[DFT-r2SCAN] ScZr3Pd12 (space group P4/mmm): imaginary dielectric function ε2 (interband only) at 3 eV = 18, imaginary dielectric function ε2 (interband only) at 5 eV = 8.0
[DFT-r2SCAN] Ti₂Zn₃In₃ (space group Pmmm): imaginary dielectric function ε2 (interband only) at 0.5 eV = 11, imaginary dielectric function ε2 (interband only) at 0.75 eV = 11, imaginary dielectric function ε2 (interband only) at 1 eV = 14, imaginary dielectric function ε2 (interband only) at 1.25 eV = 17, imaginary dielectric function ε2 (interband only) at 1.5 eV = 22, imaginary dielectric function ε2 (interband only) at 2 eV = 22
[DFT-r2SCAN] RhGa₂Ge (space group Cmcm): imaginary dielectric function ε2 (interband only) at 3 eV = 19, imaginary dielectric function ε2 (interband only) at 5 eV = 12
[DFT-r2SCAN] Ca₂NiRh₃Ga₄ (space group P-4m2): imaginary dielectric function ε2 (interband only) at 3 eV = 9.2, imaginary dielectric function ε2 (interband only) at 5 eV = 4.3
[DFT-r2SCAN] Y₂Pt₅B (space group Cm): imaginary dielectric function ε2 (interband only) at 0.5 eV = 50, imaginary dielectric function ε2 (interband only) at 0.75 eV = 47, imaginary dielectric function ε2 (interband only) at 1 eV = 39, imaginary dielectric function ε2 (interband only) at 1.25 eV = 39, imaginary dielectric function ε2 (interband only) at 1.5 eV = 27, imaginary dielectric function ε2 (interband only) at 2 eV = 20
[DFT-r2SCAN] Rh₃Zn₂Ga (space group P4/mmm): imaginary dielectric function ε2 (interband only) at 0.5 eV = 29, imaginary dielectric function ε2 (interband only) at 0.75 eV = 14, imaginary dielectric function ε2 (interband only) at 1 eV = 14, imaginary dielectric function ε2 (interband only) at 1.25 eV = 13, imaginary dielectric function ε2 (interband only) at 1.5 eV = 12, imaginary dielectric function ε2 (interband only) at 2 eV = 15
[DFT-r2SCAN] Nb₄SiSb₂ (space group I4/mcm): imaginary dielectric function ε2 (interband only) at 3 eV = 17, imaginary dielectric function ε2 (interband only) at 5 eV = 12
[r2SCAN+rVV10] Au4Sn2Bi3 (space group C2/m): imaginary dielectric function ε2 (interband only) at 3 eV = 7.2, imaginary dielectric function ε2 (interband only) at 5 eV = 3.3